Simulation summary

r²SCAN run on orthorhombic B2BeC2 [No. 59], (011) face, outermost layer 2 C, subsurface Be, from the bulk band edges finished: electron affinity χ = 4.84 eV
r2SCAN+U run on cubic F6KMoTl2 [No. 225], (110) face, outermost layer 2 F, subsurface KTl2MoF2, from the bulk band edges finished: electron affinity χ = 2.61 eV